DFT results

Compound; Symmetry; Case; Theory; Paramagnetic DMFT band gap [eV]; Effective mass enhancement from dynamical mean-field theory; DMFT Sommerfeld coefficient per mole of formula units [mJ/(mol K²)]; Maximum persistent local magnetic moment along one axis in the paramagnetic state (DMFT) [Bohr magnetons]; Highest DMFT-calculated instantaneous local moment along the quantization axis [Bohr magnetons]
Co3Ni3C; P-3m1; double counting: fixed, bands: pbesol, kelvin: 600; PBEsol+DMFT at 600 K with a fixed double counting, paramagnetic; 0.0; 1.95; 66.7; 0.74; 1.61